Simulation summary

- amorphous In3GaZn2O8 capped with amorphous HfO2, O vacancy with added 2 H (charge +4; at the interface; nearest its centre are O at 1.6 Å, In at 1.7 Å and O at 2.3 Å) in a stack: PBEsol on HSE06 geometries (remark: atoms' shifts narrowly missed their lab check; one small model of the interface; includes a wider rearrangement of the stack; the passivant doesn't stay bonded at the defect) initial-state contribution to the defect-induced In 3d binding-energy shift of an atom 5.4 Å from the defect's center 0.28 eV
- Al2O3 on the In-terminated InP(001) surface, In dangling bond (backed by two P and one O) (charge +1; 0.9 Å into the InP from the interface; nearest its centre are In at 0.0 Å, O at 2.1 Å and P at 2.5 Å) in a stack: PBEsol on HSE06 geometries (remark: atoms' shifts narrowly missed their lab check; one small model of the interface; includes a wider rearrangement of the stack) initial-state contribution to the defect-induced In 3d binding-energy shift of an atom 0.0 Å from the defect's center 0.99 eV, initial-state contribution to the defect-induced O 1s binding-energy shift of an atom 2.1 Å from the defect's center 0.52 eV, initial-state contribution to the defect-induced P 2p binding-energy shift of an atom 2.5 Å from the defect's center 0.16 eV, initial-state contribution to the defect-induced P 2p binding-energy shift of an atom 2.6 Å from the defect's center 0.53 eV, initial-state contribution to the defect-induced Al 2p binding-energy shift of an atom 3.5 Å from the defect's center 0.31 eV, defect-induced chemical shift of the indium 3d binding energy (initial state, one atom, lower-valued of 2 environments at 3.6 Å from the defect centre) 0.16 eV